First-principles data

* OH-terminated amorphous SiO<sub>2</sub> (4.1 OH nm⁻²), surface O atom (bonded to Si, and to Si of the adsorbate; 0.3 Å below the adsorbate-free surface's top heavy atom; one of 2 alike) beside the adsorbed product of the step O-H* + O-SiH2I* → (O)2SiH2* + HI (earlier: SiH2I2 binds at O-H and loses I as HI), areal coverage of 0.69 per square nanometer: HSE06 ΔSCF on r²SCAN+rVV10 geometries (remark: its lab check passed, but had no case like this; one small patch, and a learned potential made the glass; the surface is metastable, as it has a lower form; the product may have lower forms) O 1s XPS binding energy referred to the vacuum level of the surface before adsorption and calibrated to a single measured peak 538.33 eV, O 1s relative binding energy (substrate line set to zero) 0.16 eV
* gas-phase dissociative ionization e⁻ + MoCp2Br2 → MoCpBr2 + Cp⁺ + 2 e⁻: r²SCAN-D4//ωB97X-D3(BJ) (remark: not checked against measurements) thermochemical threshold E<sub>th</sub>(0 K) 10.59 eV
* the gas-phase ion-pair formation e⁻ + CF2=CFCH=CH2 → C2F3⁻ + C2H3⁺ + e⁻, parent molecule: 1,1,2-trifluoro-1,3-butadiene: B2GP-PLYP-D3(BJ)//ωB97X-D3(BJ) (remark: not checked against measurements) thermochemical threshold E<sub>th</sub>(0 K) 11.60 eV
* SiGe (F-43m) with Sb on 1.56% of the Ge sites (3.7×10²⁰ cm⁻³), ordered alloy, periodic array of neutral dopants, at the undoped r2SCAN lattice, no spin-orbit coupling: HSE06 on r²SCAN geometries (remark: this method missed its lab check) optical effective mass for the same electron doping modeled by a rigid Fermi-level shift in the undoped host 0.326 m₀, unscreened ħω_p (undoped host, rigid bands, same electron concentration) 1.25 eV
* surface reaction MoF<sub>6</sub>_ads + H_ads → MoF<sub>5</sub>_ads + HF_ads on Si-terminated Mo<sub>3</sub>Si(110): harmonic transition-state theory on r²SCAN+rVV10//rev-vdW-DF2 (remark: the same calculation in rev-vdW-DF2 missed its lab check on barriers) log10 of the site-normalized forward rate constant in s⁻¹ at unit coverages, 200 °C -5.1, log10 of the site-normalized forward rate constant in s⁻¹ at unit coverages, 300 °C -1.9, log10 of the site-normalized forward rate constant in s⁻¹ at unit coverages, 400 °C 0.4, log10 of the backward rate constant in site⁻¹ s⁻¹ at 300 °C and unit coverages -1.5
* bare Ru(0001), reaction Hf(NEtMe)4 → C12H31HfN4* + H* (by C-H scission; Hf(NEtMe)4 = tetrakis(ethylmethylamido)hafnium) at a full inhibitor layer of butanal (bound by butanal → C4H7O* + ½ H2; 3.8 per nm²), less one molecule per cell,, 1.57 nm² cell: r²SCAN+rVV10 (remark: the inhibitors move aside, over an unknown barrier) reacting C-H distance at the transition state 1.47 Å, reacting H-Ru distance at the transition state 1.81 Å, reacting C-Ru distance at the transition state 3.14 Å
* the 180° domain wall on (31-40) in wurtzite ZnO, an IDB* with a kink every 3½ cells, whose step moves those kinks, at -2% biaxial strain across the polar axis: HSE06 on r²SCAN+rVV10 geometries (remark: not checked against measurements) σ<sub>DW</sub> 178.5 mJ/m², domain-wall sideways-motion barrier per unit area (entire wall advancing one step) 81.7 mJ/m²
* rocksalt MgO, (001) film, -1% epitaxial strain, I4/mmm structure: r²SCAN+rVV10 (remark: not checked against measurements) calculated VBM–CBM gap 5.87 eV
* gas-phase reaction TeI<sub>2</sub>⁻ → TeI⁻ + I: ωB97M-V//ωB97X-D3(BJ) (remark: not checked against measurements) dissociation energy at 0 K 1.67 eV
* gaseous GaMe2(OAc), name: (acetato)dimethylgallium: ωB97M-V without VV10//ωB97X-D3(BJ) dipole moment 0.74 D
* HBr-treated amorphous InGaZnO<sub>4</sub> (bare before treatment, 3.4 HBr/nm² adsorbed), 1.16 nm² surface cell: r²SCAN+rVV10 (remark: a rebuilt layer, which a real surface needn't reach; one patch of a glass that a learned potential made) average Bader charge, before surface modification, on surface Zn atoms that receive 1 added Br 1.28 e, post-modification mean Bader charge of surface Zn bound to 1 added Br 1.24 e, mean interatomic distance, prior to modification, along the Zn–O back bonds that stay intact, for surface Zn binding 1 added Br 1.917 Å, average length of the unbroken Zn–O back bonds after surface modification, for surface Zn atoms with 1 added Br attached 1.951 Å
* bare W(110), reaction Hf(OtBu)4 → C16H35HfO4* + H* (by C-H scission; Hf(OtBu)4 = tetrakis(tert-butoxo)hafnium) at a full inhibitor layer of ethanol (bound by EtOH → C2H5O* + ½ H2; 6.7 per nm²), less one molecule per cell,, 1.48 nm² cell, gas at 10 Pa: transition-state theory on optB88-vdW//r²SCAN+rVV10 (remark: not checked against measurements; an unconfirmed saddle; the inhibitors move aside, over an unknown barrier; the reference layer relaxed to a lower form; with estimated vibrations) Arrhenius activation energy referenced to the adsorbed state at 250 °C 2.05 eV, log10 of the surface reaction rate constant relative to the adsorbed state, k in s⁻¹, T = 250 °C -10.0, log10 of the reverse rate constant in s⁻¹ at 250 °C 6.2, log10 of the reaction probability per surface collision at 250 °C -20.4
* gas-phase reaction Al(C2H5)2(dmap) → Al(C2H5)2 + dmap, dmap: 1-dimethylamino-2-propoxide: a collision-limit estimate on CCSD(T)//PBE0-D3(BJ) with Lindemann falloff (remark: not checked against measurements) common logarithm of an upper bound to k in s⁻¹ at 300 °C, N<sub>2</sub> bath gas at 100 Pa -32.2
* Mg4 cluster on H-terminated Si(111) (one H per top Si atom), non-reacted adsorption configuration: DFT-PBEsol (remark: the same calculation in r2SCAN+rVV10 missed its lab check; a larger cell may hold a lower, longer shape; rests on an intact structure that is metastable against reacting with the surface) energy of the heaped or upright form less the flat-lying form -0.23 eV
* gas-phase DEA reaction CFCl<sub>2</sub> + e⁻ → CCl<sub>2</sub> + F⁻: r²SCAN-D4//ωB97X-D3(BJ) (remark: not checked against measurements) thermochemical threshold E<sub>th</sub>(0 K) 1.11 eV
* bare Cu(111), reaction [C8H17S]* + Ru(EtCp)2 → EtCp* + [C8H17S]Ru(EtCp) (Ru(EtCp)2 = bis(ethylcyclopentadienyl)ruthenium) at a full inhibitor layer of 1-octanethiol (bound by OctSH → C8H17S* + ½ H2; 6.1 per nm²), less one molecule per cell,, 1.48 nm² cell, gas at 10 Pa: transition-state theory on rev-vdW-DF2//r²SCAN+rVV10 (remark: not checked against measurements; a higher saddle may lie on the way; an inhibitor lifts off the surface, over an unknown barrier; from a constrained structure, not a true saddle; includes a rearrangement of the surface; the top may be a constrained point on the way into the layer; with estimated vibrations) Arrhenius activation energy referenced to the adsorbed state at 250 °C 2.71 eV, log10 of the surface reaction rate constant relative to the adsorbed state, k in s⁻¹, T = 250 °C -12.3, log10 of the reaction probability per surface collision at 250 °C -31.6
* the gas-phase dissociative electron attachment e⁻ + TiOF → TiO + F⁻: CCSD(T)//ωB97X-D3(BJ) (remark: not checked against measurements; some of this molecule's thresholds have a large triples correction) thermochemical threshold E<sub>th</sub>(0 K) 2.57 eV
* hexagonal Hg<sub>3</sub>Li (space group P6<sub>3</sub>/mmc, #194), structure optimized with r2SCAN: LAK + Boltzmann transport with a constant relaxation time (remark: the same calculation in r2SCAN missed its lab check on Hall coefficients for a constant mean free path) weak-field ordinary Hall coefficient at 295 K with the magnetic field along the a axis -2.05 ×10⁻¹⁰ m³/C, ordinary weak-field Hall coefficient at 295 K with the field along the c axis (negative for electron-like carriers) -2.41 ×10⁻¹⁰ m³/C, direction-averaged initial slope dρ_H/dB of the ordinary Hall resistivity at 295 K (negative if electron-like) -2.17 ×10⁻¹⁰ m³/C
* isolated neutral Li–Ne diatomic system, lowest-energy state found, zero impact parameter, as a function of c.m. collision energy: scalar-relativistic CCSD(T) (remark: not checked against measurements) r<sub>min</sub> at 1000 eV 0.1731 Å, r<sub>min</sub> at 3000 eV 0.0871 Å
* a-In-Ga-Zn-O (In:Ga:Zn = 5:1:6) containing an H_i defect, 162-atom model no. 7, E<sub>F</sub> = E<sub>CBM</sub>, chemical potential from ½H<sub>2</sub>: DFT-r2SCAN (remark: a learned potential made the glass; not checked against measurements) minimum formation energy among the sites for charge +1 -1.47 eV, most-stable-site formation energy (charge -1, only hydridic H counted at -1) 0.94 eV
* gas-phase reaction [SnI2]2 → 2 SnI2: a collision-limit estimate on CCSD(T)//PBE0-D3(BJ) (remark: not checked against measurements) log10(k∞,max/s⁻¹) at 200 °C 7.3, log10(k∞,max/s⁻¹) at 300 °C 9.4, log10(k∞,max/s⁻¹) at 400 °C 10.9
* tetragonal GaPt<sub>3</sub> (space group I4/mcm, #140), structure optimized with r2SCAN: PBEsol + Boltzmann transport with a constant relaxation time (remark: the same calculation in r2SCAN missed its lab check on Hall coefficients for a constant mean free path; the lattice has imaginary phonons at 295 K in one or more functionals; the mean Hall coefficient's sign depends on the scattering that is assumed) weak-field ordinary Hall coefficient at 295 K with the magnetic field along the a axis -0.188 ×10⁻¹⁰ m³/C, ordinary weak-field Hall coefficient at 295 K with the field along the c axis (negative for electron-like carriers) 1.17 ×10⁻¹⁰ m³/C, direction-averaged initial slope dρ_H/dB of the ordinary Hall resistivity at 295 K (negative if electron-like) 0.263 ×10⁻¹⁰ m³/C
* the aqueous conversion of [Zn(CH3O3S)(H2O)5]⁺ (octahedral, singlet, ligand bound by 1 sulfuryl O) to [Zn(CH3O3S)(H2O)4]⁺ (trigonal bipyramidal, singlet, ligand bound by 1 sulfuryl O), balanced by liquid water; ligand, in any protonation state: methanesulfonate: PBE0-D3(BJ)/SMD//B3LYP-D4 with no outer waters (remark: not checked against measurements) ΔG° at 25 °C 6.7 kJ/mol
* amorphous In-Ga-Zn-O (In:Ga:Zn = 4:1:1), In atom (bonded to 6 O; 3.77 Å from the defect) at an O vacancy (charge 0; the missing O was bonded to 3 In and 1 Ga; nearest metals Ga at 1.5 Å, In at 1.8 Å, In at 2.3 Å, In at 2.8 Å and In at 3.8 Å): DFT-r2SCAN (remark: such values missed their lab check, which had only other elements; a learned potential made the glass) ¹¹⁵In quadrupolar coupling constant C_Q 271 MHz, electric field gradient asymmetry parameter 0.17